DFT results

Within PBE, Mn3RhB (P4mm) is found to have an atomic volume of 12 Å^3/atom.
Within r²SCAN, Zn4Pd5Sr3 (C2/m, monoclinic) is found to have a bulk modulus B of 81 GPa.
RuFeP4 (P2/m, monoclinic) was studied in r²SCAN, where its formation energy from the elements equals -0.5 eV atom⁻¹.
Fe4LuSi2 (P4_2/mnm, tetragonal) (no spin) was studied in r²SCAN, where its atomic volume equals 13 Å^3/atom.
SrAlGeF (P3m1) was studied in r²SCAN, where its rigidity modulus equals 39 GPa and its modulus of elasticity in tension equals 96 GPa.
Measurements on LaH3 (Fm-3m) find a density of 5.36 g/cm³ (face-centred cubic). LaH3 (Fm-3m, cubic) was studied in r²SCAN, where its volumetric mass density equals 5.45 g/cc, its E_hull (compound itself excluded from the hull) equals -29 meV per atom and its E_coh per atom equals 3.41 eV atom⁻¹.
Within r2SCAN+rVV10, VMnMgSe3 (P3m1, trigonal) is found to have a formation energy from the elements of -1.1 eV atom⁻¹.
InLiSi2O6 (C2/c, monoclinic) was studied in HSE06, where its calculated direct band gap equals 5.82 eV, its volumetric mass density equals 4.02 g/cc and its E_hull (compound itself excluded from the hull) equals 5 meV per atom.